Simulation summary

BeCd2MgS2Se2 (Pm) | r2SCAN meta-GGA | mean high-frequency relative permittivity 5.205 | long-wavelength refractive index n∞ averaged over polarisation directions 2.281
Ag2AuF6Na3 (C2/m), +1.6% biaxial strain in the (001) plane | r2SCAN+D3(BJ)-ATM | mean high-frequency relative permittivity 3.137 | long-wavelength refractive index n∞ averaged over polarisation directions 1.771